DFT results

DFT-HSE06 gives the complex formed by a Mg vacancy and a Ti atom occupying a Mg lattice site in rock salt magnesium oxide (charge +2, spin 1, about C2v symmetry, nucleus: O with 6 Mg at 2.07 to 2.13 Å, 2.96 Å from the atom with the most spin, mean of 2 alike) (remark: HSE06, which gave the structure, may spread the hole too far) an isotropic ¹⁷O hyperfine coupling a of -0.62 MHz, an axial ¹⁷O hyperfine coupling b (A∥ = a + 2b) of -2.15 MHz, a quadrupole coupling eQVzz/h of ¹⁷O of -0.60 MHz, a field-gradient asymmetry η of 0.60, a net spin on the atom (in its Voronoi cell) of 0.023 electrons and a net p spin on the atom (in its PAW sphere) of 0.021 electrons.
DD-PBE0 on HSE06 geometries predicts that the complex formed by a N atom occupying an O lattice site and a N atom occupying an O lattice site in monoclinic InGaZnO$_{4}$ (IGZO) in P2/m (Ga and Zn ordered in rows, charge +2, spin 1, on the O site with 2 Ga and 2 Zn at a mean 1.99 Å and the O site with 3 In and 1 Zn at a mean 2.12 Å, about C1 symmetry, nucleus: O with 2 Ga at 1.90 to 1.96 Å and 2 Zn at 2.02 to 2.10 Å, 3.64 Å from the atom with the most spin) (remark: the ground state is unsure) has an isotropic ¹⁷O hyperfine coupling a of -6.36 MHz, an axial ¹⁷O hyperfine coupling b (A∥ = a + 2b) of -1.42 MHz, a quadrupole coupling eQVzz/h of ¹⁷O of 3.52 MHz and a net spin on the atom (in its Voronoi cell) of 0.015 electrons.
PBEsol on HSE06 geometries predicts that Co on Ti's site in anatase TiO2 in I41/amd (charge 0, spin 1/2, about C2v symmetry, nucleus: O with 1 Co at 1.92 Å and 2 Ti at 1.92 Å, 1.92 Å from the atom with the most spin) (remark: a lower, rearranged state exists) has an isotropic ¹⁷O hyperfine coupling a of 0.40 MHz, an axial ¹⁷O hyperfine coupling b (A∥ = a + 2b) of 1.64 MHz and a net spin on the atom (in its Voronoi cell) of -0.013 electrons.
DFT-HSE06 gives an yttrium–oxygen divacancy in cubic yttrium oxide in Ia-3 (charge -2, spin 1/2, on the Y site with 6 O at a mean 2.28 Å, about C1 symmetry, nucleus: O with 4 Y at 2.23 to 2.38 Å, 2.25 Å from the atom with the most spin) an isotropic ¹⁷O hyperfine coupling a of -9.01 MHz, an axial ¹⁷O hyperfine coupling b (A∥ = a + 2b) of -1.41 MHz, a net spin on the atom (in its Voronoi cell) of 0.011 electrons, a net s spin on the atom (in its PAW sphere) of 0.001 electrons and a net p spin on the atom (in its PAW sphere) of 0.006 electrons.
r2SCAN on HSE06 geometries predicts that the complex formed by a N atom occupying an O lattice site and a B atom occupying a Si lattice site in zircon-type hafnium silicate (charge -1, spin 1/2, about Cs symmetry, nucleus: O with 1 Si at 1.62 Å and 2 Hf at 2.11 to 2.25 Å, 2.88 Å from the atom with the most spin, mean of 2 alike) (remark: in a test radical the isotropic part was over 25% off the all-electron value) has an isotropic ¹⁷O hyperfine coupling a of -7.15 MHz and an axial ¹⁷O hyperfine coupling b (A∥ = a + 2b) of -3.07 MHz.
PBEsol on HSE06 geometries predicts that a Mn atom occupying a Hf lattice site in HfZrO$_{4}$ (HZO) in Pc (polar orthorhombic phase, Hf and Zr in alternate (001) planes, charge +1, spin 2, about C1 symmetry, nucleus: O with 1 Mn at 1.90 Å, 1 Hf at 2.10 Å and 1 Zr at 2.26 Å, 1.9 Å from the atom with the most spin) (remark: a state with opposed spins is lower; the ground state is unsure) has an isotropic ¹⁷O hyperfine coupling a of -4.14 MHz, an axial ¹⁷O hyperfine coupling b (A∥ = a + 2b) of -10.2 MHz, a quadrupole coupling eQVzz/h of ¹⁷O of -3.07 MHz and a net spin on the atom (in its Voronoi cell) of 0.249 electrons.
r2SCAN on HSE06 geometries predicts that a Re atom occupying a Hf lattice site in monoclinic hafnium oxide in P2$_{1}$/c (charge +2, spin 1/2, about C1 symmetry, nucleus: O with 1 Re at 1.98 Å and 2 Hf at 2.11 to 2.12 Å, 1.98 Å from the atom with the most spin) (remark: in a test radical the isotropic part was over 25% off the all-electron value) has an isotropic ¹⁷O hyperfine coupling a of -2.95 MHz and an axial ¹⁷O hyperfine coupling b (A∥ = a + 2b) of -4.60 MHz.
DD-PBE0 on HSE06 geometries predicts that the complex formed by an O vacancy and a Ca atom occupying a Zr lattice site in monoclinic zirconia in P2$_{1}$/c (charge -1, spin 1/2, on the O site with 3 Zr at a mean 2.09 Å, about C1 symmetry, nucleus: O with 4 Zr at 2.16 to 2.27 Å, 2.21 Å from the atom with the most spin) has an isotropic ¹⁷O hyperfine coupling a of -5.76 MHz, an axial ¹⁷O hyperfine coupling b (A∥ = a + 2b) of -1.37 MHz, a quadrupole coupling eQVzz/h of ¹⁷O of -0.56 MHz and a net spin on the atom (in its Voronoi cell) of 0.009 electrons.
PBEsol on HSE06 geometries predicts that the complex formed by a C atom occupying an O lattice site and a C atom occupying an O lattice site in α-alumina in R-3c (charge +1, spin 1/2, about C1 symmetry, nucleus: O with 4 Al at 1.84 to 1.98 Å, 3.74 Å from the atom with the most spin) has an isotropic ¹⁷O hyperfine coupling a of -16.8 MHz, an axial ¹⁷O hyperfine coupling b (A∥ = a + 2b) of -3.33 MHz, a quadrupole coupling eQVzz/h of ¹⁷O of 2.46 MHz and a net spin on the atom (in its Voronoi cell) of 0.022 electrons.
DFT-HSE06 predicts that Au on Ti's site in tetragonal SrTiO3 in I4/mcm (charge 0, spin 1/2, about C1 symmetry, nucleus: O with 1 Ti at 1.83 Å, 1 Au at 2.15 Å and 3 Sr at 2.56 to 2.80 Å, 2.15 Å from the atom with the most spin) (remark: this charge is never the stable one; some of the distortion may be the host's own) has an isotropic ¹⁷O hyperfine coupling a of -115 MHz, an axial ¹⁷O hyperfine coupling b (A∥ = a + 2b) of -27.6 MHz, a quadrupole coupling eQVzz/h of ¹⁷O of -4.20 MHz, a field-gradient asymmetry η of 0.10, a net spin on the atom (in its Voronoi cell) of 0.171 electrons and a net s spin on the atom (in its PAW sphere) of 0.014 electrons.
PBEsol on HSE06 geometries gives a Ti atom occupying a La lattice site in A-type lanthanum oxide (charge 0, spin 1/2, about Cs symmetry, nucleus: O with 1 Ti at 2.03 Å and 3 La at 2.45 to 2.51 Å, 2.03 Å from the atom with the most spin) an isotropic ¹⁷O hyperfine coupling a of 3.10 MHz, an axial ¹⁷O hyperfine coupling b (A∥ = a + 2b) of -3.89 MHz, a quadrupole coupling eQVzz/h of ¹⁷O of -0.92 MHz and a net spin on the atom (in its Voronoi cell) of 0.035 electrons.
PBEsol on HSE06 geometries predicts that the complex formed by a Zn atom occupying a Ga lattice site and a S atom occupying an O lattice site in beta-gallium oxide (charge 0, spin 1/2, on the Ga site with 4 O at a mean 1.84 Å and the O site with 3 Ga at a mean 1.91 Å, about Cs symmetry, nucleus: O with 4 Ga at 1.88 to 2.10 Å, 2.96 Å from the atom with the most spin, mean of 2 alike) (remark: this charge is never the stable one) has an isotropic ¹⁷O hyperfine coupling a of -2.87 MHz, an axial ¹⁷O hyperfine coupling b (A∥ = a + 2b) of -4.15 MHz, a quadrupole coupling eQVzz/h of ¹⁷O of -2.56 MHz and a net spin on the atom (in its Voronoi cell) of 0.025 electrons.
PBEsol on HSE06 geometries predicts that a Ni atom occupying a Si lattice site in orthorhombic Si$_{2}$N$_{2}$O (disilicon dinitride oxide) in Cmc2$_{1}$ (charge 0, spin 2, about C1 symmetry, nucleus: O with 1 Si at 1.60 Å and 1 Ni at 1.77 Å, 1.77 Å from the atom with the most spin) has an isotropic ¹⁷O hyperfine coupling a of -16.6 MHz, an axial ¹⁷O hyperfine coupling b (A∥ = a + 2b) of -3.88 MHz, a quadrupole coupling eQVzz/h of ¹⁷O of -3.50 MHz and a net spin on the atom (in its Voronoi cell) of 0.287 electrons.
DD-PBE0 on HSE06 geometries predicts that Si on Ge's site next to a vacancy of Ge in rutile GeO2 in P42/mnm (charge -2, spin 1, about C1 symmetry, nucleus: O with 3 Ge at 1.86 to 1.93 Å, 2.56 Å from the atom with the most spin) has an isotropic ¹⁷O hyperfine coupling a of -2.56 MHz, an axial ¹⁷O hyperfine coupling b (A∥ = a + 2b) of -2.20 MHz, a quadrupole coupling eQVzz/h of ¹⁷O of 7.59 MHz and a net spin on the atom (in its Voronoi cell) of 0.022 electrons.
PBEsol on HSE06 geometries predicts that the complex formed by a Zn atom occupying a Sn lattice site and a N atom occupying an O lattice site in rutile tin dioxide in P4$_{2}$/mnm (charge +2, spin 1/2, about C1 symmetry, nucleus: O with 1 N at 1.35 Å and 2 Sn at 2.14 to 2.30 Å, 1.35 Å from the atom with the most spin) has an isotropic ¹⁷O hyperfine coupling a of -11.9 MHz, an axial ¹⁷O hyperfine coupling b (A∥ = a + 2b) of -32.2 MHz, a quadrupole coupling eQVzz/h of ¹⁷O of -10.5 MHz and a net spin on the atom (in its Voronoi cell) of 0.191 electrons.
DFT-HSE06 gives the complex formed by an O vacancy and a S atom occupying an O lattice site in wurtzite zinc oxide (charge +1, spin 1/2, about Cs symmetry, nucleus: O with 4 Zn at 1.94 to 1.99 Å, 4.73 Å from the atom with the most spin, mean of 2 alike) (remark: this charge is never the stable one) an isotropic ¹⁷O hyperfine coupling a of -15.2 MHz, an axial ¹⁷O hyperfine coupling b (A∥ = a + 2b) of -3.59 MHz, a quadrupole coupling eQVzz/h of ¹⁷O of -0.84 MHz, a field-gradient asymmetry η of 0.62, a net spin on the atom (in its Voronoi cell) of 0.022 electrons and a net s spin on the atom (in its PAW sphere) of 0.002 electrons.
PBEsol on HSE06 geometries gives an interstitial K atom in alpha-quartz silica in P3$_{2}$21 (charge 0, spin 1/2, about C1 symmetry, nucleus: O with 2 Si at 1.61 to 1.74 Å and 1 K at 2.40 Å, 1.74 Å from the atom with the most spin) (remark: this charge is never the stable one) an isotropic ¹⁷O hyperfine coupling a of -39.2 MHz, an axial ¹⁷O hyperfine coupling b (A∥ = a + 2b) of -2.33 MHz, a quadrupole coupling eQVzz/h of ¹⁷O of -5.96 MHz and a net spin on the atom (in its Voronoi cell) of 0.025 electrons.